Computed values

According to PBE, Ga substituting for In (site 1 of 2) in MgIn3 (I4/mmm) (1 in 27) has a density of states within about 0.4 eV of the Fermi level of 0.454 states/eV per atom.